DFT results

Compound	System	Method	Remark	Log10 of the rate constant of crossing the barrier in s⁻¹ (from the adsorbed state, 25 °C)	Log10 of the rate constant of crossing the barrier in s⁻¹ (from the adsorbed state, 250 °C)	Log10 of the rate constant of crossing the barrier in s⁻¹ (from the adsorbed state, 600 °C)
SiO2 (amorphous, free surface OH: 1.4 nm⁻²)	etch step (*O)Si(OH)3 + H2O(g) + H2O(g) → *OH + H2O(g) + Si(OH)4(g) (H2O breaking the last Si-O back bond, with a second H2O as the proton's relay; once the site has reacted with 2 H2O), initial d(Si-O) = 1.62, 1.63, 1.63, 1.64 Å at the reacting Si, 1.64 Å bond broken, cell area 1.45 nm²	transition-state theory on RPBE//r²SCAN+rVV10	r2SCAN+rVV10 missed its lab check on barriers; a higher saddle may lie on the way; one patch of a glass that a learned potential made; one site of one small amorphous model; the barrier may be largely the molecule's release from another site; the surface is metastable, as it has a lower form	-20.8	-6.2	1.5